Calculated properties

TiN(001)/amorphous SiO<sub>2</sub>/TiN(001) with an excess of 1.7 O atoms nm⁻², O atom (bonded to 1 Si at 1.61 Å and 1 Ti at 1.96 Å with an angle of 130°; 2.4 Å from the defect's centre; 2.0 Å into the amorphous SiO2 from the electrode's outer plane) at an O vacancy (2.0 Å into the amorphous SiO2 from the electrode's outer plane) in a stack | r2SCAN ΔSCF (remark: atoms' shifts narrowly missed their lab check; one small model of the interface; the oxide's binding energies are probably too high) | O 1s BE (vs. E<sub>F</sub>, calibrated to one measured line) 530.55 eV
hydroxylated α-Al<sub>2</sub>O<sub>3</sub> (0001) facet with bridge-bonded OH at a surface concentration of 15.3/nm², surface O atom (bonded to 2 Al, and to Si of the adsorbate; level with the adsorbate-free surface's top heavy atom; one of 3 alike) beside the adsorbed product of the step O-H* + (O)2SiHCl* → (O)3SiH* + HCl (earlier: SiHCl3 binds at O-H and loses Cl as HCl, then the grafted group loses Cl as HCl to another O-H), adsorbed at an areal density of 0.73/nm² | PBEsol ΔSCF on r2SCAN+rVV10 geometries (remark: its lab check passed, but had no case like this; the product may have lower forms) | binding energy E<sub>b</sub> of the oxygen 1s level with respect to the vacuum level of the surface without adsorbates (calibrated to one measured line) 535.03 eV | O 1s binding energy shift relative to the substrate peak 0.69 eV
hydroxyl-terminated wurtzite ZnO(0001) with bridging OH at a surface density of 5.6 nm⁻², surface O atom (bonded to 2 H and Zn; donating 2 H bonds to O; 0.6 Å above the adsorbate-free surface's top heavy atom) beside reacted SiH2Cl2 (split into ClH2Si (on O) and Cl (on Zn)), adsorbed at an areal density of 0.92/nm² | r2SCAN ΔSCF on r2SCAN+rVV10 geometries (remark: its lab check passed, but had no case like this; the slab has an unscreened polarization field; the slab's own field lowers the top's lines by roughly 0.2 eV against the substrate's; other products may be lower) | binding energy E<sub>b</sub> of the oxygen 1s level with respect to the vacuum level of the surface without adsorbates (calibrated to one measured line) 535.88 eV | O 1s binding energy shift relative to the substrate peak 2.60 eV | initial-state part of BE(O 1s) − BE(substrate O 1s) 0.81 eV
Ge(100)-(2×1), with one OH and one H on each dimer, and every OH on the same side of the row, O atom (bonded to Mo; accepting an H bond from O; one of 2 alike) of intact adsorbed MoO2Cl2, coverage 0.78 per nm² | r2SCAN ΔSCF on r2SCAN+rVV10 geometries (remark: its lab check passed, but had no case like this; less sure, as electrons probably drifted into a level that the hole pulls down) | binding energy E<sub>b</sub> of the oxygen 1s level with respect to the vacuum level of the surface without adsorbates (calibrated to one measured line) 535.84 eV
α-cristobalite SiO<sub>2</sub>(101) surface with 4.9 single silanol groups per nm², surface O atom (bonded to Si, and to P of the adsorbate; 0.1 Å above the adsorbate-free surface's top heavy atom) beside the adsorbed product of the step O-H* + PO(OMe)3 → O-PO(OMe)2* + MeOH, adsorbed at an areal density of 0.61/nm² | PBEsol ΔSCF on r2SCAN+rVV10 geometries (remark: its lab check passed, but had no case like this; the product may have lower forms) | binding energy E<sub>b</sub> of the oxygen 1s level with respect to the vacuum level of the surface without adsorbates (calibrated to one measured line) 538.91 eV | O 1s binding energy shift relative to the substrate peak 0.97 eV
clean (-111)-oriented monoclinic ZrO<sub>2</sub> surface, surface O atom (bonded to 2 Zr, and to B of the adsorbate; level with the adsorbate-free surface's top heavy atom) beside intact adsorbed BCl3, adsorbed at an areal density of 0.75/nm² | PBEsol ΔSCF on r2SCAN+rVV10 geometries (remark: its lab check passed, but had no case like this) | binding energy E<sub>b</sub> of the oxygen 1s level with respect to the vacuum level of the surface without adsorbates (calibrated to one measured line) 536.09 eV | O 1s binding energy shift relative to the substrate peak 0.75 eV
clean (001)-oriented monoclinic HfO<sub>2</sub> surface, surface O atom (bonded to Hf, and to Si of the adsorbate; 0.8 Å above the adsorbate-free surface's top heavy atom) beside reacted Si2Cl6 (split into Cl4Si2 (on O) and 2 × Cl (on Hf)), adsorbed at an areal density of 0.95/nm² | HSE06 ΔSCF on r2SCAN+rVV10 geometries (remark: its lab check passed, but had no case like this; the surface is metastable, as it has a lower form; other products may be lower) | binding energy E<sub>b</sub> of the oxygen 1s level with respect to the vacuum level of the surface without adsorbates (calibrated to one measured line) 536.09 eV | O 1s binding energy shift relative to the substrate peak 0.05 eV
pristine TiN (100) facet, O atom (in C11H10Co2O5; bonded to C, and to Ti of the surface; O-C 1.21 Å, O-surface Ti 2.08 Å) of the adsorbed product of the step CCTBA → CO* + C11H10Co2O5* (CCTBA dissociates at its Co-C bond), adsorbed at an areal density of 0.86/nm² | PBEsol ΔSCF on r2SCAN+rVV10 geometries (remark: its lab check passed, but had no case like this; the product may have lower forms) | O 1s binding energy (referenced to the Fermi level, calibrated to one measured line) 532.35 eV
amorphous InGaZnO4 with 6.9 OH per nm², surface O atom (bonded to H and Ga, and to Ga of the adsorbate; donating an H bond to O; 1.7 Å below the adsorbate-free surface's top heavy atom) beside the adsorbed product of the step O-Ga(NMe2)2* + H2O → O-Ga(NMe2)(OH)* + HNMe2 (earlier: Ga(NMe2)3 monomer binds at O-H and loses NMe2 as HNMe2), coverage 0.86 per nm² | r2SCAN ΔSCF on r2SCAN+rVV10 geometries (remark: its lab check passed, but had no case like this; one small patch, and a learned potential made the glass; the surface is metastable, as it has a lower form; the product may have lower forms) | binding energy E<sub>b</sub> of the oxygen 1s level with respect to the vacuum level of the surface without adsorbates (calibrated to one measured line) 536.21 eV | O 1s binding energy shift relative to the substrate peak 1.67 eV | initial-state part of BE(O 1s) − BE(substrate O 1s) 0.60 eV | final-state (screening) contribution to the O 1s binding energy shift from the substrate line 1.07 eV
hydroxylated β-Ga2O3(010), with 5.8 terminal OH and 5.8 bridging OH per nm², surface O atom (bonded to 2 Ga, and to Al of the adsorbate; 1.8 Å below the adsorbate-free surface's top heavy atom) beside the adsorbed product of the step O-H* + AlMe3 → O-AlMe2* + CH4, coverage 0.73 per nm² | r2SCAN ΔSCF on r2SCAN+rVV10 geometries (remark: its lab check passed, but had no case like this; the product may have lower forms) | binding energy E<sub>b</sub> of the oxygen 1s level with respect to the vacuum level of the surface without adsorbates (calibrated to one measured line) 535.38 eV | O 1s binding energy shift relative to the substrate peak -0.36 eV | initial-state part of BE(O 1s) − BE(substrate O 1s) -0.64 eV | final-state (screening) contribution to the O 1s binding energy shift from the substrate line 0.28 eV
monoclinic HfO<sub>2</sub>(010) sandwiched between TiN(001) electrodes with an excess of 7.5 O atoms/nm², added O atom (bonded to 6 Ti at 2.15 to 2.48 Å; 4.4 Å into the electrode from the electrode's outer plane) at O on N's site (4.4 Å into the electrode from the electrode's outer plane) in a stack | LAK ΔSCF on r2SCAN geometries (remark: atoms' shifts narrowly missed their lab check; one small model of the interface) | O 1s BE (vs. E<sub>F</sub>, calibrated to one measured line) 530.85 eV
hydroxylated (0001) surface of hexagonal La<sub>2</sub>O<sub>3</sub> with 10.0 OH groups per nm², surface O atom (bonded to H and 3 La; donating an H bond to F; 0.2 Å below the adsorbate-free surface's top heavy atom) beside reacted ClF3 (split into ClF2 (on La) and F (on La)), adsorbed at an areal density of 0.83/nm² | HSE06 ΔSCF on r2SCAN+rVV10 geometries (remark: its lab check passed, but had no case like this; one of several forms of this termination; the surface is metastable, as it has a lower form; other products may be lower; a little less sure, as it converged slowly) | binding energy E<sub>b</sub> of the oxygen 1s level with respect to the vacuum level of the surface without adsorbates (calibrated to one measured line) 533.77 eV
bare Si(100), with buckled dimers (p(2×2)), O atom (bonded to Mo, and to Si of the surface; O-Mo 1.83 Å, O-surface Si 1.74 Å) of intact adsorbed MoO2Cl2, coverage 0.85 per nm² | r2SCAN ΔSCF on r2SCAN+rVV10 geometries (remark: its lab check passed, but had no case like this; at best metastable, as a reacted form is lower; less sure, as electrons probably drifted into a level that the hole pulls down) | binding energy E<sub>b</sub> of the oxygen 1s level with respect to the vacuum level of the surface without adsorbates (calibrated to one measured line) 536.26 eV
AlN(0001) slab with a mixed top termination of 75% Al–OH and 25% Al–H<sub>2</sub>O, surface O atom (bonded to 2 H and Al; donating an H bond to Cl, donating an H bond to O; level with the adsorbate-free surface's top heavy atom) beside intact adsorbed AlCl3, adsorbed at an areal density of 1.00/nm² | HSE06 ΔSCF on r2SCAN+rVV10 geometries (remark: its lab check passed, but had no case like this; the slab has an unscreened polarization field; the surface is metastable, as it has a lower form; the slab's own field lowers the top's lines by roughly 0.55 eV against the substrate's; a bond of the surface opens) | binding energy E<sub>b</sub> of the oxygen 1s level with respect to the vacuum level of the surface without adsorbates (calibrated to one measured line) 537.77 eV
β-Si<sub>3</sub>N<sub>4</sub> (0001) with surface densities of 6.0 nm⁻² for OH and 6.0 nm⁻² for NH, O atom (bonded to N and Si of the surface; accepting an H bond from O) of adsorbed atomic O, adsorbed at an areal density of 0.67/nm² | HSE06 ΔSCF on r2SCAN+rVV10 geometries (remark: its lab check passed, but had no case like this; the surface is metastable, as it has a lower form; a bond of the surface opens; less sure, as electrons probably drifted into a level that the hole pulls down) | binding energy E<sub>b</sub> of the oxygen 1s level with respect to the vacuum level of the surface without adsorbates (calibrated to one measured line) 538.61 eV